DFT results

When Nb0.5Mo0.5 (alloy, bcc, Im-3m) is measured, the Debye temperature is 380 K (calorimetric). PBEsol predicts that NbMo in Cmmm has a shear sound speed (polycrystalline) of 2.938 km/s and an elastic Debye temperature θD of 386.8 K.

SevenNet-l3i5 (machine-learned potential) gives ordered Ta0.5Nb0.5N in Ama2 a shear sound speed (polycrystalline) of 4.077 km/s and an elastic Debye temperature θD of 606.2 K.